Simulation summary

1. ferroelectric orthorhombic hafnium dioxide, defect pair of a vacant O site and an Al substitutional on Hf, charge 0, spin 1/2, on the O site with 4 Hf at a mean 2.18 Å, about C1 symmetry, nucleus: Hf with 6 O at 2.03 to 2.22 Å, 3.5 Å from the atom with the most spin: r2SCAN on HSE06 geometries (remark: hardly checked against measurements for such a metal; the electron may be partly the host's own; the orbital term is left out, and may be large; the isotropic part lacks core polarization) ¹⁷⁷Hf Fermi contact hyperfine interaction 109 MHz, ¹⁷⁷Hf dipolar HFC A_dip (A∥ = A_iso + 2A_dip) 11.1 MHz